Crystal & Space group & Theory & Result \\
\hline
Lu$_{15}$AlO$_{16}$Se$_8$ & Cm & r²SCANh & calculated electronic band gap E$_g$ with SOC included 2.68 eV; crystal density 9.17 g/cc; formation energy with respect to competing phases 40 meV atom⁻¹ \\
NaBi$_4$Cu$_3$W$_8$O$_{32}$ & P$\bar{1}$ & HSE06 hybrid DFT & calculated electronic band gap E$_g$ with SOC included 1.98 eV; crystal density 7.80 g/cc; formation energy with respect to competing phases 23 meV atom⁻¹ \\
Mg56GeSi7N48 & F222 & HSE06 hybrid DFT & calculated electronic band gap E$_g$ with SOC included 2.78 eV \\
Li$_{12}$Fe$_3$Ge(HPO$_4$)$_4$(PO$_4$)$_4$ & P$\bar{1}$ & r²SCAN+U & calculated electronic band gap E$_g$ with SOC included 3.37 eV \\
BaMg$_8$Cd$_{23}$Se$_{32}$ & P$\bar{4}$2m & HSEsol & calculated electronic band gap E$_g$ with SOC included 1.83 eV; crystal density 5.06 g/cc; formation energy with respect to competing phases 30 meV atom⁻¹ \\
Ba$_8$SnW$_{16}$O$_{51}$(TeO$_3$)$_7$ & Cm & HSE06 hybrid DFT & calculated electronic band gap E$_g$ with SOC included 3.89 eV \\
InGa$_{24}$Al$_7$N$_{32}$ & P1 & r²SCANh & calculated electronic band gap E$_g$ with SOC included 3.50 eV; crystal density 5.62 g/cc; formation energy with respect to competing phases 9 meV atom⁻¹ \\
ZnGa$_{10}$O$_{16}$ & R3m & HSE06 hybrid DFT & calculated electronic band gap E$_g$ with SOC included 3.99 eV \\